Calculated properties

C on O's site next to Sn on In's site in bixbyite In2O3 in Ia-3 (charge 0, spin 1/2, on the In site with 6 O at a mean 2.18 Å, about C1 symmetry, nucleus: O with 1 Sn at 2.16 Å and 3 In at 2.16 to 2.29 Å, 2.88 Å from the atom with the most spin) was studied in PBEsol on HSE06 geometries, where its ¹⁷O isotropic hyperfine coupling constant equals -23.2 MHz, its electron–nuclear dipolar coupling constant T for ¹⁷O (A∥ = A_iso + 2T) equals -9.72 MHz, its ¹⁷O quadrupole coupling constant equals 1.73 MHz and its spin-up minus spin-down electron count in the atom's Voronoi cell equals 0.060 electrons.
SiI2CH3(ads) on HfSi(210) (Si-term., b < c < a) was studied in rev-vdW-DF2, where its Bader charge on the adsorbate (net) equals -0.65 e, its change in work function due to adsorption of one adsorbate per 1.07 nm² equals 0.01 eV and its highest-frequency harmonic mode of the adsorbate equals 3037 cm-1.
Within PBEsol ΔSCF on r²SCAN+rVV10 geometries, a surface Hf atom (bonded to 6 O, and to N of the adsorbate; 1.9 Å below the adsorbate-free surface's top heavy atom) beside reacted Hf(NEtMe)4 (turned into C12H33HfN4 (with H from the slab, on Hf and O)) on hydroxylated (-111) surface of monoclinic HfO2 (2.3 terminal OH/nm², 2.3 bridging OH/nm², 2.3 H2O/nm²) (surface coverage 0.76 nm⁻²) (remark: its lab check passed, but had no case like this; other products may be lower; less sure for a transition metal in a compound) is found to have a Hf 4f7/2 BE shift from the substrate signal of 0.05 eV.
the gas-phase proton-transfer reaction Sc(OH)Cl2 + H2O → Sc(OH)2Cl + HCl was studied in collision-limit rate theory on PBE0-D3(BJ)//ωB97X-D3(BJ) (remark: the same calculation in ωB97M-V missed its lab check on rates; no saddle was found, and the real rate may be far lower; the pair may be trapped as a complex), where its common logarithm of an upper bound on the second-order rate coefficient in cm³ molecule⁻¹ s⁻¹ at 100 °C in the infinite-pressure limit equals -14.9, its common logarithm of an upper bound on the second-order rate coefficient in cm³ molecule⁻¹ s⁻¹ at 200 °C in the infinite-pressure limit equals -13.6, its common logarithm of an upper bound on the second-order rate coefficient in cm³ molecule⁻¹ s⁻¹ at 300 °C in the infinite-pressure limit equals -12.8 and its common logarithm of an upper bound on the second-order rate coefficient in cm³ molecule⁻¹ s⁻¹ at 400 °C in the infinite-pressure limit equals -12.1.
Ge on Mg's site in MgO in Fm-3m (charge +1, spin 1/2, about Oh symmetry, nucleus: O with 1 Ge at 2.08 Å and 5 Mg at 2.13 to 2.15 Å, 2.08 Å from the atom with the most spin, mean of 6 alike) was studied in PBEsol on HSE06 geometries (remark: this charge is never the stable one), where its ¹⁷O isotropic hyperfine coupling constant equals -83.5 MHz, its electron–nuclear dipolar coupling constant T for ¹⁷O (A∥ = A_iso + 2T) equals -13.9 MHz, its ¹⁷O quadrupole coupling constant equals -2.68 MHz and its spin-up minus spin-down electron count in the atom's Voronoi cell equals 0.092 electrons.
Within LAK on r²SCAN geometries, an O atom (bonded to 3 In and 1 Ga; 2.98 Å from the defect) at interstitial H (charge +1; as a hydroxyl; nearest metals Zn at 2.5 Å, In at 2.7 Å, In at 2.8 Å, In at 2.8 Å and In at 3.4 Å) in amorphous In-Ga-Zn oxide (In:Ga:Zn = 10:1:1) (remark: such values missed their lab check; a learned potential made the glass) is found to have an electric quadrupole coupling constant C_Q of the O-17 nucleus of -2.21 MHz.
the hydrogen interstitial (H_i) in the vicinity of the interface between HfO2/SiO2 and Si0.75Ge0.25(001) coherently strained to silicon (1.3 Å from the upper (001) face of Si0.75Ge0.25, interface 1, into amorphous SiO2, bonded to 1 Si (charge +1) or 1 Si (charge -1)) was studied in HISS (remark: one site in one model; shallow levels aren't counted; its rebonding leaves an atom further out short of a bond), where its preferred charge state in the p-type limit (Fermi level at the Si0.75Ge0.25 VBM) equals 1 e and its thermodynamically stable charge state at EF = E_CBM in Si0.75Ge0.25 equals -1 e.
SiF4 adsorbed on bare Al(111) (coverage 0.91 per nm², intact) was studied in r²SCAN+rVV10 (remark: some Bader basins are ill defined), where its Bader charge on the adsorbate (net, positive for electron loss) equals -0.06 e.
MoF5 on O-precovered Mo(110) (10.7 O/nm²) (surface cell area 1.12 nm²) was studied in r²SCAN+rVV10//rev-vdW-DF2 (remark: the same calculation in rev-vdW-DF2 missed its lab check on clean surfaces; the layer rearranges into a higher form than its reference, and a lower one may exist; an adsorbed state may be short-lived; it may split as it lands; the layer has a lower arrangement that the search missed), where its adsorption energy ΔE_ads (exothermic negative) equals -2.28 eV and its shift in adsorption energy vs. the clean surface (positive if weaker) equals 2.24 eV.
An In atom (bonded to 5 O; 3.84 Å from the defect) at an O vacancy (charge +2; the missing O was bonded to 1 In and 2 Ga; nearest metals Ga at 1.8 Å, Ga at 2.3 Å, In at 2.5 Å, In at 3.1 Å and In at 3.4 Å) in amorphous indium gallium oxide with an atomic In:Ga ratio of 1:1 was studied in r2SCAN (remark: such values missed their lab check, which had only other elements; a learned potential made the glass), where its ¹¹⁵In quadrupolar coupling constant C_Q equals 413 MHz and its quadrupolar asymmetry equals 0.12.
Vanadium (V, which isn't a vacancy) on Si's site in 4H-SiC in P63mc (4H polytype, charge -1, spin 1, on the quasi-cubic site of Si, about C3v symmetry, nucleus: Si with 4 C at 1.85 to 1.91 Å, 3.14 Å from the atom with the most spin, mean of 3 alike) was studied in DD-PBE0 on HSE06 geometries, where its spin-up minus spin-down electron count in the atom's Voronoi cell equals 0.009 electrons.
Within rev-vdW-DF2 on r²SCAN+rVV10 geometries, one HF molecule in GeSe2 with an amorphous structure (bottleneck geometry for a single cell: centre to nearest atom of the empty glass 2.47 Å, shortest guest–glass separation H···Se 2.36 Å) (remark: not checked against measurements; a learned potential made the glass; what the saddle joins is unconfirmed; the top is approximate, as no saddle converged) is found to have a permeation barrier (highest point on the lowest-barrier path through the glass, relative to the free gas) of 0.05 eV and a bottleneck energy of the easiest diffusion path through the glass, relative to the most stable site of 0.53 eV.
the reaction N2H4* → 2 NH2* on Ir(211) precovered with 1.6 (Cp) per nm² (1.82 nm² cell) was studied in RPBE//rev-vdW-DF2 (remark: not checked against measurements), where its reaction energy for separately adsorbed reactants and products equals -2.51 eV.
Within PBEsol ΔSCF on r²SCAN+rVV10 geometries, a surface O atom (bonded to H, and to Si of the adsorbate; donating an H bond to O; 0.2 Å above the adsorbate-free surface's top heavy atom) beside reacted SiHCl3 (split into Cl3HOSi (with OH from the slab, with no bond to the surface) and H (on Ge)) on Ge(100)-(2×1) slab with one OH at the same end of every dimer in a row and one H at the opposite end (surface coverage 0.78 nm⁻²) (remark: its lab check passed, but had no case like this; other products may be lower) is found to have a BE(O 1s) relative to E_vac of the surface prior to adsorption (single-line experimental calibration) of 536.87 eV.
gallium substituting for hafnium near the interface of amorphous HfO2 on amorphous InGa3Zn2O8 (d = 1.7 Å from interface 1 into a-HfO2, local coordination 5 × O) was studied in HSE06 (remark: one site in one model; this method missed its lab check), where its 0/-1 CTL referenced to the VBM of amorphous InGa3Zn2O8 equals 1.05 eV, its separation between the amorphous InGa3Zn2O8 conduction-band edge and the 0/-1 trap level, EC − Et equals 1.81 eV, its 0/-1 CTL referenced to the VBM of amorphous HfO2 equals 0.50 eV and its separation between the amorphous HfO2 conduction-band edge and the 0/-1 trap level, EC − Et equals 5.06 eV.
Within r²SCAN+rVV10, the band of the Si-H stretch of SiH bonded to three Ru (one mode per cell) at the reacting site after the step SiH3(NiPr2) → SiH3* + NiPr2* on clean Ru(0001) surface (cell area 1.0 nm²) (remark: such values missed their lab check in r2SCAN+rVV10; the product may have lower forms) is found to have a harmonic frequency ω of 2178 cm-1, an anharmonic wavenumber estimated from a Morse potential of 2096 cm-1 and a harmonic wavenumber after deuteration (H → D) of 1568 cm-1.
The reaction GeH3SiH3(g) + H* → SiH3* + GeH4(g) (exchange with a surface group; the molecule's Si atom gives one of its own H atoms to the leaving group, and takes the surface's) at a surface Ge atom next to Si on H-terminated Si(001)-(2×1) (2.36 nm² supercell) was studied in HSE06-D3(BJ)//r²SCAN+rVV10 with a CCSD(T) cluster correction (remark: not checked against measurements), where its ΔE_ads of the pre-reaction complex (negative when bound) equals -0.51 eV, its reaction energy from separated reactants to separated products equals -0.37 eV, its E(adsorbed products before desorption) − E(separated reactants) equals -0.58 eV and its volatile by-product desorption energy equals 0.21 eV.
the near-interface indium dangling bond (backed by two phosphorus atoms and one oxygen atom) in a stack of HfO2 on indium-terminated InP(001) (1.0 Å into InP from its cation-terminated (001) underside, which forms interface 2 with HfO2) was studied in HSE06 (remark: one site in one model; one charge is only metastable; the carrier is trapped on other atoms nearby; a charge may be bound only by the small cell; this method failed its lab check on Si and SiC), where its 0/-1 CTL referenced to the VBM of amorphous HfO2 equals 3.25 eV and its separation between the amorphous HfO2 conduction-band edge and the 0/-1 trap level, EC − Et equals 2.30 eV.
Within PBEsol on HSE06 geometries, the gallium-sulfur pair (Ga_Si–S_Si) in diamond cubic Si in Fd-3m, cubic (charge 0, spin 1/2, about C3v symmetry, nucleus: Ga with 3 Si at 2.38 Å and 1 S at 2.59 Å, part of the defect, 4.0 Å from the atom with the most spin) (remark: probably depends on the cell's size) is found to have a spin-up minus spin-down electron count in the atom's Voronoi cell of 0.024 electrons.
An N atom (in C2H9N2Si; bonded to 2 C and Si; accepting an H bond from O) of the adsorbed product of the step O-SiH(NMe2)2* + NH3 → O-SiH(NH2)(NMe2)* + HNMe2 (earlier: SiH(NMe2)3 binds at O-H and loses NMe2 as HNMe2) on α-cristobalite SiO2(101) with 4.9 single silanols per nm² (coverage 0.61 per nm²) was studied in HSE06 ΔSCF on r²SCAN+rVV10 geometries (remark: not checked against measurements; the product may have lower forms), where its N 1s binding energy shift with respect to N bound to 2 C and one Si in gaseous tris(dimethylamino)silane equals 0.64 eV.
Within DD-PBE0 on HSE06 geometries, the oxygen-selenium pair (O_As–Se_As) in zinc blende GaAs (charge +1, spin 1/2, about Cs symmetry, nucleus: Se with 4 Ga at 2.54 to 2.58 Å, part of the defect, 2.58 Å from the atom with the most spin) (remark: this charge is never the stable one; the isotropic part lacks core polarization) is found to have an isotropic part of the ⁷⁷Se hyperfine interaction of 87.7 MHz and a ⁷⁷Se anisotropic HFCC A_dip (A∥ = A_iso + 2A_dip) of 21.4 MHz.
Cobalt replacing titanium in antiferrodistortive SrTiO3 (total spin moment of 3 μB in the 0 charge state and 4 μB in the -1 charge state, with a metastable structure in the 0 charge state) was studied in HISS (remark: depends on the cell's size; the host itself traps this carrier about as well; may include a distortion of the host itself; this method missed its lab check), where its E(0/-) - E_VBM equals 0.68 eV and its E_CBM - E(0/-) equals 3.37 eV.
Within HSE06 on r²SCAN geometries, an In atom (bonded to 4 O and 1 H; to 6 O without the defect; 1.86 Å from the defect) at interstitial H (charge -1; as H on metal; nearest metals Zn at 1.6 Å, In at 1.9 Å, In at 3.0 Å, In at 3.4 Å and In at 3.5 Å) in a-In–Ga–Zn–O with cation ratio In:Ga:Zn = 3:1:1 (remark: such values missed their lab check, which had only other elements; a learned potential made the glass; usually not the lowest form at this charge) is found to have a ¹¹⁵In quadrupolar coupling constant C_Q of 287 MHz.
Tc on Zr's site in monoclinic ZrO2 in P21/c (charge -3, spin 1, about C1 symmetry, nucleus: Zr with 7 O at 2.13 to 2.30 Å and 1 Tc at 2.71 Å, 2.71 Å from the atom with the most spin) was studied in HSE06 (remark: hardly checked against measurements for such a metal; this charge is never the stable one; the ground state is unsure; the isotropic part is numerically unsure by about 3 MHz; the isotropic part lacks core polarization), where its smallest-magnitude principal value of the ⁹¹Zr hyperfine tensor equals 1.27 MHz, its A(⁹¹Zr) principal value (middle in magnitude) equals -3.42 MHz and its largest-magnitude principal value of the ⁹¹Zr hyperfine tensor equals -4.41 MHz.
An O atom (bonded to 1 In and 2 Ga at 1.88 to 2.17 Å) in a-In–Ga–Zn–O with cation ratio In:Ga:Zn = 1:4:1 (pristine structure from quench run 7) was studied in r²SCAN with semicore states (remark: such values missed their lab check; a learned potential made the glass), where its electric quadrupole coupling constant C_Q of the O-17 nucleus equals 5.39 MHz.
Within RPBE on rescaled rev-vdW-DF2 geometries, As in place of one Al atom in the top plane of the Al-terminated NiAl(100) surface (remark: the same calculation in rev-vdW-DF2 missed its lab check on pure metals; metastable, as the impurity lies lower away from the site; reference state: run without spin, though it may be magnetic) is found to have a seg. energy (ref. like site at depth 5.7 Å, negative favors this site) of -1.84 eV.
the reactant adduct in the vapor-phase ligand-exchange step TiHI3 + BH3 → TiH2I2 + BH2I (singlet state) was studied in PBE0-D3(BJ)//ωB97X-D3(BJ) (remark: not checked against measurements), where its ΔH(298 K) relative to separated reactants equals -219.2 kJ/mol.
Within r²SCAN+rVV10, h-BN monolayer (free-standing) with a divacancy, plus one N atom (remark: r2SCAN+rVV10 missed the one such barrier measured; bonds of the sheet break open; the top is no saddle, but the path's highest minimum; changing places with one of the sheet's atoms may be far easier) is found to have an energy at the permeation saddle point (free-atom limit taken as zero) of -6.80 eV, a permeation transition-state energy relative to ½ N2 of -2.03 eV and an energy at the transition state for passing through, with respect to adsorption on the pristine sheet of -6.62 eV.
Within r2SCAN, interstitial F at the metastable form of the coincidence interface of Si-terminated NiSi2(111) with N-terminated TiN(111) (one solute atom per 0.88 nm², matched at 7:12 surface cells, rotated by 10.9°, TiN strained by -2.8% and -2.8%) (remark: this method missed its lab check; an idealized interface, with no sites tried inside the TiN; the clean interface may be only metastable; the fracture surfaces are metastable; the conductor would break within itself first) is found to have a change in Griffith work of interfacial separation per solute atom (Rice-Wang, negative if embrittling), solute on the NiSi2 fracture surface of -2.35 eV and a change in interfacial work of separation ΔW_sep per area, solute on the NiSi2 side after fracture of -0.43 J m-2.
Within HSE06, the zinc-fluorine pair (Zn_Ga–F_i) in hexagonal GaN (charge -1, spin 1/2, about Cs symmetry, nucleus: Ga with 4 N at 1.94 to 1.96 Å, 1.94 Å from the atom with the most spin, mean of 2 alike) (remark: the isotropic part lacks core polarization) is found to have a smallest-magnitude principal value of the ⁶⁹Ga hyperfine tensor of -75.0 MHz, a ⁶⁹Ga principal hyperfine coupling constant (second largest in magnitude) of -76.4 MHz and a ⁶⁹Ga A-tensor eigenvalue of largest magnitude of -81.4 MHz.
Within r²SCAN+rVV10, NH2 at the β-Si3N4(0001) surface with Cl and NH densities of 6.0 and 6.0 per nm² (coverage 0.67 × 10¹⁴ cm⁻², molecular state) (remark: at best metastable, as a reacted form is lower in r2SCAN+rVV10) is found to have a substrate deformation energy E_def,sub of 0.12 eV, an adsorbate contribution to the deformation energy of 0.01 eV, an interaction energy between the deformed adsorbate and the deformed surface of -0.30 eV, a nonlocal correlation contribution to the adsorption energy (dispersion) of -0.12 eV, a change in zero-point energy upon adsorption of 0.09 eV and a largest harmonic wavenumber of the adsorbed species of 3459 cm-1.
WF6 on hydroxylated α-Al2O3 (0001) with 5.1 on-top OH and 5.1 bridging OH groups per nm² (coverage 0.73 per nm², reacted: WOF6 (with O from the surface, on Al)) was studied in HSE06-D3//r²SCAN+rVV10 (remark: not checked against measurements; other products may be lower), where its reactive adsorption energy relative to the gas-phase molecule (negative = exothermic) equals -1.52 eV.